Simulation summary

## TiNiTe4 (P2/m, #10)
hybrid DFT (HSE06) results
calculated bandgap: 0.00 eV

## ordered InAs0.75P0.25 (P-43m, #215)
DFT (r2SCAN) results
Voigt–Reuss–Hill shear modulus: 30.17 GPa
Hill-averaged Young's modulus: 77.58 GPa
elastic stiffness coefficient c11: 86.83 GPa
elastic stiffness coefficient c12: 47.22 GPa
elastic stiffness coefficient c44: 39.99 GPa

## Hf2SnSiO8 (I-4m2, #119)
DFT (r2SCAN) results
effective mass of electrons: 0.58 mₑ

## InGa5Te6, nanosheet, under an in-plane biaxial strain of +1.2%
DFT (LDA) results
effective mass of electrons: 0.22 mₑ

## K2Hg2BiSb (P-6m2, #187), P = 1 GPa
DFT-PBEsol results
mean atomic volume: 33.2 A^3/atom

## ordered Ge0.25Si0.75 (P2/m, #10), biaxially strained by -1.6% in the (100) plane
DFT (r2SCAN) results
mean atomic volume: 20.2 A^3/atom

## In3PAs2 (Imm2, #44)
GFN1-xTB (tight binding) results
mean atomic volume: 27.5 A^3/atom

## SnGeSb4Te8 (R-3m, #166), P = 1.5 GPa
rev-vdW-DF2 results
lattice constant a: 4.285 Å
c-axis length: 81.19 Å
density: 6.558 g/cc
average nearest-neighbor distance ⟨d_NN⟩: 3.025 Å
shortest center-to-vertex distance in the Ge coordination polyhedron: 2.979 Å
distance from Ge to its farthest first-shell neighbor: 2.979 Å

## ordered Al0.75In0.25 (I4/mmm, #139), biaxially strained by -1% in the (001) plane
PET-OMat-S (machine-learned potential) results
remark: without LO-TO splitting
highest optical phonon frequency at Γ: 233 cm⁻¹

## strontium lanthanum gallate (I4mm, #107)
PBE0@PBE results
calculated bandgap: 5.97 eV

## HfNbN2 (P4/mmm)
DFT (r2SCAN) results
electronic density of states near the Fermi level (within about 0.2 eV): 0.433 states/eV per atom
Voigt–Reuss–Hill shear modulus: 151.9 GPa
Hill-averaged Young's modulus: 390.5 GPa
elastic stiffness coefficient c11: 499.2 GPa
elastic stiffness coefficient c12: 275.2 GPa
elastic stiffness coefficient c13: 140.3 GPa

## strontium aluminum tantalate (P4/mmm, #123)
r²SCAN+rVV10 results
remark: doubtful
orientationally averaged effective hole mass (harmonic average): 1.257 mₑ

## MnNiGeSn (F-43m, #216)
MS2 results
electronic density of states near the Fermi level (within about 0.2 eV): 0.603 states/eV per atom
⟨v_F⟩: 4.361 10⁵ m/s
spin polarization near the Fermi level: -6.45 %
maximum local spin moment: 3.996 μB

## BiSi3 (Im-3m, #229), biaxially strained by +2% in the (001) plane
WC results
calculated bandgap: 0.00 eV

## ScSbSeTe2, nanosheet, under an in-plane biaxial strain of +2%
DFT-PBEsol results
remark: doubtful
electron affinity: 4.24 eV

## La2AuZn (P4/mmm), +2.4% biaxial strain in the (001) plane
DFT-PBE results
mean atomic volume: 27.4 A^3/atom